According to GGA-PBEsol, AgLi3Sc4Se8 in #82 has a mean electron effective mass of 0.63 m_e. According to r2SCAN meta-GGA, RbKNa2Se2 in P4mm has a mean electron effective mass of 0.27 m_e. At the HSE06 hybrid DFT level, an ultrathin sheet of PbO in #186 (2 layers) shows a mean electron effective mass of 0.56 m_e. At the HSE06 hybrid DFT level, cubic perovskite PbRbBr3 shows a mean electron effective mass of 0.22 m_e. At the r²SCAN+D3(BJ)-ATM level, RhCsSe2 in #164 (remark: doubtful) shows a mean electron effective mass of 0.41 m_e. At the PBEsol+D3 level, SnZn2GeS6 in #146 shows a mean electron effective mass of 0.14 m_e. According to EV93, a sheet of AlSiTe in R-3m (2 layers) has a mean electron effective mass of 0.39 m_e. According to rev-vdW-DF2, an ultrathin sheet of W2SeTe3 in #10 (4 layers) has a mean electron effective mass of 0.50 m_e. At the WC level, CaBa3S4 in #65 (remark: doubtful) shows a mean electron effective mass of 0.44 m_e. According to TM, Ca4H3F5 in P-43m (remark: doubtful) has a mean electron effective mass of 4.46 m_e. According to r²SCAN+SOC, HfSeHBr in #160 has a mean electron effective mass of 0.67 m_e. At the optPBE-vdW level, Cd4At7Cl in P1 shows a mean electron effective mass of 0.20 m_e. According to HSE06 hybrid DFT, Cu4Si2Se5S in #8 has a mean electron effective mass of 0.19 m_e. At the TASK level, AuCuB2S4 in #1 (remark: doubtful) shows a mean electron effective mass of 0.88 m_e. At the DFT-LDA level, rhombohedral NbKO3 shows a mean electron effective mass of 0.85 m_e. At the AM05 level, AgCuBaO2 in #15 shows a mean electron effective mass of 0.40 m_e.